According to DFT-r2SCAN, Ti₃Nb₃Sn₂ (No. 155) has a formation energy from the elements of -0.28 eV per atom.

According to DFT-HSE06, Pr7Ni8AlBi8 (F-43m) has a formation energy from the elements of -0.72 eV per atom.

According to DFT-r2SCAN, η-Hf₃N₂ has a formation energy from the elements of -1.64 eV per atom.

According to r2SCAN+rVV10, YAgTe₂ (No. 8) has a formation energy from the elements of -1.01 eV per atom.